Simulation summary

transition-state theory on rev-vdW-DF2//r²SCAN+rVV10 predicts that Hf(NO3)4 adsorbed on a full inhibitor layer of aniline (bound by aniline → C6H6N* + ½ H2; 1.9 per nm²) on bare Ru(0001) (1.57 nm² cell, gas at 10 Pa) (remark: not checked against measurements; with estimated vibrations) has a log10 of the equilibrium site occupancy (fraction of sites) by the intact molecule at 250 °C, neglecting reactions of 0.0.
CCSD(T)//ωB97X-D3(BJ) gives the gas-phase electron-impact dissociative ionization AlH2Cl + e⁻ → Cl⁺ + AlH2 + 2e⁻ (remark: not checked against measurements) a thermochemical reaction threshold ΔE(0 K) of 18.04 eV.
r²SCAN+rVV10 predicts that a free-standing (010) film of 6 cation layers cut from monoclinic (P21/c) HfO2 (with 1 × (O replaced by 2 F) on each face per 26 Å² cell) (remark: not checked against measurements; the k-mesh can miss a band edge) has an ionization energy averaged over both surfaces of 8.37 eV, an EA (average of both surfaces) of 3.61 eV and a calculated band gap (counting any surface states) of 4.77 eV.
r2SCAN gives a Ga atom (bonded to 4 O; 3.11 Å from the defect) at interstitial H (charge +1; as a hydroxyl; nearest metals In at 2.6 Å, In at 2.8 Å, In at 2.9 Å, In at 3.0 Å and Ga at 3.1 Å) in amorphous phase of In-Ga-Zn-O with 2:2:1 cation stoichiometry (remark: not checked against measurements; a learned potential made the glass; without the cell's charged background, about 0.2 eV higher per unit of positive charge; with the core hole its sign may differ) an initial-state Ga 1s binding energy relative to the average for gallium in the defect-free film of -0.14 eV and an initial-state gallium 1s core-electron binding energy minus that of the same atom without the defect of 0.03 eV.
rev-vdW-DF2//r²SCAN+rVV10 gives the reaction SiH4 → SiH3* + H* (opening one of the surface's Si-Ge bonds) on Si0.5Ge0.5(100)-(2×1), with one H on each dimer atom (1.22 nm² cell) (remark: r2SCAN+rVV10 missed its lab check on barriers; one random arrangement of the alloy) an activation barrier from the adsorbed state of 1.93 eV and an apparent barrier (transition state vs. separated reactants) of 1.73 eV.
r²SCAN-D4//ωB97X-D3(BJ) predicts that gaseous CoCp(CO)(N2) (name: carbonyl(cyclopentadienyl)(dinitrogen)cobalt) (remark: not checked against measurements; the double hybrid and the other functionals disagree; a ground state's spin is unsure; the ion is at best metastable) has an EA_adiab of 0.81 eV.
optB88-vdW//rev-vdW-DF2 predicts that the reaction Ni(tmeda)Cl2(g) + 2 SiH3N(CH3)2(g) → NiSi(s) + tmeda(g) + 2 CH3NCH2(g) + SiCl2(g) + 4 H2(g) (tmeda: tetramethylethylenediamine) (remark: this method missed its lab check, putting depositions too far uphill) has a ΔE_elec of reaction of 2.49 eV, a reaction free energy ΔG(T = 200 °C, pi = 1 bar for each gas) of -1.39 eV, a reaction free energy ΔG(T = 300 °C, pi = 1 bar for each gas) of -2.07 eV and a reaction free energy ΔG(T = 400 °C, pi = 1 bar for each gas) of -2.76 eV.
r²SCAN+rVV10 predicts that MeSH adsorbed on TiN(111), with a full layer of O in the places of the next N, and H on one O in three (coverage 1.08 per nm², intact) (remark: an idealized termination) has an E_def,surf of 0.04 eV, a ΔE_def of the adsorbate of 0.01 eV, an interaction energy between the deformed adsorbate and the deformed surface of -0.63 eV, an Ec^nl contribution to E_ads of -0.20 eV, a zero-point energy change upon adsorption (ΔZPE) of 0.04 eV and a highest harmonic vibrational frequency of the adsorbate of 3137 cm^-1.